Calculated properties

NbV (Cmmm), (010) surface, 18.6 Å film | PBE | surface energy 2.08 J/m2
(1 1 0)-oriented RuCo surface (P4/mmm, no. 123), 7.2 Å film | PBEsol | electron work function 5.08 eV
PdPtSe4 (P2/m, no. 10), neutral interstitial H, 24-atom cell, from the pure elements | optB88-vdW (remark: doubtful: it includes the strain energy of another functional's geometry) | defect formation enthalpy ΔHf 0.72 eV
Zn4Se3Te (Amm2, no. 38) | Stillinger-Weber (force field) | VRH shear modulus G 33.45 GPa | isotropic Young's modulus in the Voigt–Reuss–Hill (VRH) scheme 87.35 GPa | Poisson's ratio (Hill) 0.306 | longitudinal wave speed cL in a polycrystal 4.731 km/s | polycrystalline shear wave velocity 2.502 km/s | elastic Debye temperature θD 287.4 K
Ni5PdFeMn (P4/mmm, no. 123) | PBEsol | near-Fermi-level density of states (DOS, window half-width ≈ 0.4 eV) 0.778 states/eV per atom | spin polarization near EF -26.78 % | maximum atom-resolved spin moment 3.425 Bohr magnetons
NbVO5 (Cc) | PET-OMat-S (machine-learned potential) | VRH shear modulus G 54.79 GPa | isotropic Young's modulus in the Voigt–Reuss–Hill (VRH) scheme 138.9 GPa
(1 0 0)-oriented TiLaSi2 surface (Pmn21, no. 31), 7.5 Å film | PBEsol | surface energy 1.24 J/m2
Th2S3-type Ti2O3 (Pnma), (001) surface, 12.3 Å film | PBE | surface energy 1.77 J/m2
InAl3B2P2As4 (C2, no. 5) | PBE+D3(BJ) (remark: doubtful) | electron effective mass 0.21 m_e
MoNbS2Se2 (P-6m2, no. 187) | rev-vdW-DF2 | near-Fermi-level density of states (DOS, window half-width ≈ 0.4 eV) 0.505 states/eV per atom
(0 0 1)-oriented AlMg surface (Fd-3m, no. 227), 4.2 Å film | LDA | electron work function 3.81 eV
(0 0 1)-oriented ThGeO4 surface (I41/a, no. 88), 14.3 Å film | r2SCAN+D3(BJ)-ATM | surface energy 1.21 J/m2
(11-20)-oriented ZnCdSe2 surface (P3m1, no. 156), 12.4 Å film | PBEsol | E_vac − E_CBM 4.25 eV
NiCoGeSi (Pmm2, no. 25) | PBE | cell length a 3.077 Å | lattice parameter b 3.308 Å | lattice parameter c 4.816 Å | crystallographic density Dx 7.397 g/cc | average nearest-neighbor distance ⟨dNN⟩ 2.367 Å | shortest nearest-neighbor distance 2.349 Å
MgSc2Ga2 (P4/mbm), neutral Ga interstitial, 30-atom cell | LDA | near-Fermi-level density of states (DOS, window half-width ≈ 0.4 eV) 0.630 states/eV per atom
(1 0 0)-oriented TiZrSr2O6 surface (I4/m, no. 87), 11.2 Å film | PBEsol | E_vac − E_CBM 3.16 eV
CeSnO4 (I41/amd) | PBE | formation energy from the elements -2.33 eV per atom
GaAl2In3As3Sb3 (Cm, no. 8) | r2SCAN | formation energy from the elements -0.27 eV per atom
Yb4Se3S (Pm-3m) | r2SCAN | bulk elastic modulus 58 GPa
Al2GaAs3 (Cm, no. 8) | r2SCAN | cell length a 6.948 Å | lattice parameter b 12.04 Å | lattice parameter c 4.013 Å
SnScSbTe4, sheet | HSE06 | E_vac − E_CBM 4.03 eV
vacancy-ordered double perovskite Rb2WCl6 (Fm-3m) | r2SCAN | near-Fermi-level density of states (DOS, window half-width ≈ 0.4 eV) 0.835 states/eV per atom
L12 Au3Pd | PBE | cell length a 4.101 Å | crystallographic density Dx 16.79 g/cc | average nearest-neighbor distance ⟨dNN⟩ 2.900 Å | shortest nearest-neighbor distance 2.900 Å
Sb, thin film exposing the (0001) face, about 15 Å thick, with As for the outermost Sb | PBEsol | average nearest-neighbor distance ⟨dNN⟩ 2.866 Å | vertical distance between the top and bottom atoms 12.18 Å | nearest-neighbour distance from a substitution site to the rest of the slab 2.808 Å